When the reaction Ir(CH2CHCHCH2)(Cp)* → Ir(CH2CHCHCH2)* + (Cp)* on Ir(211) precovered with 5.5 H per nm² (1.82 nm² cell) is calculated with harmonic transition-state theory on optB88-vdW//rev-vdW-DF2 (remark: the same calculation in rev-vdW-DF2 missed its lab check on clean surfaces' barriers; the barrier may be far too high, as the path may not begin at the reactant's lowest pose; DFT didn't follow the whole path; may be too fast, as any rise to the separated fragments isn't counted), the log₁₀ of the forward rate constant k$_f$ (s⁻¹) at 200 °C is -3.2, the log₁₀ of the forward rate constant k$_f$ (s⁻¹) at 300 °C is -0.5, the log₁₀ of the forward rate constant k$_f$ (s⁻¹) at 400 °C is 1.4 and the base-10 logarithm of the reaction probability per incident gas molecule at 300 °C, if not blocked by the layer is 0.0. When the reaction Ru(PhEt)(chd)* → Ru(chd)* + PhEt* on Ru(10-15) precovered with 1.2 PhEt per nm² (1.69 nm² cell, PhEt: ethylbenzene, chd: 1,3-cyclohexadiene) is calculated with harmonic transition-state theory on optB88-vdW//rev-vdW-DF2 (remark: the same calculation in rev-vdW-DF2 missed its lab check on clean surfaces' barriers; an adsorbate's ring lies on the surface, and has nearly left its metal; the saddle has no imaginary mode on a rigid slab; may be too fast, as any rise to the separated fragments isn't counted), the log₁₀ of the forward rate constant k$_f$ (s⁻¹) at 200 °C is 8.4, the log₁₀ of the forward rate constant k$_f$ (s⁻¹) at 300 °C is 9.2 and the log₁₀ of the forward rate constant k$_f$ (s⁻¹) at 400 °C is 9.8. When the reaction Rh(MeCp)(chd)* → Rh(cyclo[CH2CHCHCHCHCH])(MeCp)* + H* on Rh(111) precovered with 7.6 O per nm² (1.57 nm² cell, chd: 1,3-cyclohexadiene) is calculated with harmonic transition-state theory on optB88-vdW//rev-vdW-DF2 (remark: the same calculation in rev-vdW-DF2 missed its lab check on clean surfaces' barriers; includes a transfer of charge that depends on the cell, and is probably overstated; the layer has a lower arrangement that the search missed; the layer rearranges into a higher form than its reference, and a lower one may exist; the search may have missed a lower arrangement of the layer; may be too fast, as any rise to the separated fragments isn't counted), the log₁₀ of the forward rate constant k$_f$ (s⁻¹) at 200 °C is 6.1, the log₁₀ of the forward rate constant k$_f$ (s⁻¹) at 300 °C is 7.2 and the log₁₀ of the forward rate constant k$_f$ (s⁻¹) at 400 °C is 8.0.